First-principles data

At the LDA level, wurtzite-type GaN with yttrium substituted on 4.17% of the cation sites (stress-free, one quasi-random Ga46Y2N48 cell, single domain) (remark: not checked against measurements) shows a stiffness coefficient C11 of 344 GPa, a stiffness coefficient C12 of 137 GPa, a stiffness coefficient C13 of 108 GPa, a stiffness coefficient C33 of 371 GPa and a stiffness coefficient C44 of 89 GPa. According to r2SCAN+rVV10, zinc and molybdenum co-doped zinc blende AlN, 6.25 at.% Zn and 2.08 at.% Mo on the cation sublattice (stress-free, one quasi-random Al44Zn3MoN48 cell) has an average AIM (Bader) charge of Al of 2.49 e, an average AIM (Bader) charge of Zn of 1.07 e, an average AIM (Bader) charge of Mo of 2.26 e and an average AIM (Bader) charge of N of -2.40 e.